First-principles data

crystal  space group  case  theory  remark  result
hexagonal molybdenum ditelluride  -  Rh<sub>Mo</sub>  DD-RSH-CAM  a further charge may be stable  lowest stable charge -1 e
4H-SiC  P63mc  Al on Si's site next to Ge on Si's site, on the hexagonal site of Si and the hexagonal site of Si, net spin 1 μB at charge 0 and 0 μB at charge -1  DD-r²SCAN  the pair isn't bound at some charges  mass-weighted displacement ΔQ between the charge states (0/-1) 0.48 amu^½ Å; largest displacement of an atom between the charge states (0/-1) 0.03 Å
Mo<sub>2</sub>C (dimolybdenum carbide)  Pbcn, No. 60  In<sub>Mo</sub>, chemical-potential range limited by precipitation of the pure elements or by vacancies forming spontaneously, without other compounds as competing phases  RPBE on r²SCAN geometries  not checked against measurements  solution energy (Mo-rich, In from bulk In) 2.86 eV; solution energy (C-rich, In from bulk In) 2.58 eV
H diffusion toward the bulk at the Si/Ti-terminated (131) face of TiSi<sub>2</sub> in the C54 phase  -  axes a < b < c, the most weakly bound atom of an adsorbed layer of 9.5 H atoms/nm² (7 per cell), with the others left on the surface, from its most stable site on the surface to that up to 2.15 Å deep  RPBE on rescaled rev-vdW-DF2 geometries  not checked against measurements  overall barrier (without zero-point energy) 0.93 eV
amorphous Ga-Zn-O with Ga:Zn = 1:2  -  Ga atom (bonded to 4 O at 1.81 to 1.87 Å) (the higher in coupling of 2 such), melt-quench model no. 5, without defects  HSE06 on r²SCAN geometries  such values missed their lab check; a learned potential made the glass  quadrupole coupling C_Q of ⁷¹Ga 14.1 MHz
fully NH-covered TiN(111), with NH on the N sites that continue the bulk lattice  -  C atom (in C6H18N3Zr; bonded to 3 H and N; one of 6 alike) of the adsorbed product of the step N-H* + Zr(NMe2)4 → N-Zr(NMe2)3* + HNMe2, 1.08 nm⁻² coverage  r²SCAN ΔSCF on r²SCAN+rVV10 geometries  not checked against measurements; an idealized termination; the product may have lower forms  initial-state part of the C 1s shift (relative to C bonded to 3 H and N in gaseous Zr(NMe2)4, a mean over 8 such atoms, after adding the adsorbate-free surface's work function) -1.02 eV
hydroxylated α-quartz SiO<sub>2</sub>(0001) with 9.7 geminal silanols per nm²  -  etch step (*O)2Si(OH)2 + HF(g) + NH3(g) → (*O)SiF(OH)2 + *OH + NH3(g) (HF breaking the Si-O back bond, with NH3 as the proton's relay), 1.44 nm² surface cell  rev-vdW-DF2//r²SCAN+rVV10  r2SCAN+rVV10 missed its lab check on barriers; a lower path may exist  activation barrier (from the adsorbed state) 1.56 eV
initially bare Si(100), with buckled dimers (p(2×2)), then modified (added HBr: 6.8 per nm²)  -  recoil ejection of Br from the surface, kick along the outward normal to the Br atom, which has 1 Br-Si bond to the surface and is outermost, 1.18 nm² cell at 0 K  DFT (r2SCAN)  this method missed its lab check on differences between elements' cohesive energies  frozen-atom removal energy (to take neutral Br far away with every atom frozen) 3.85 eV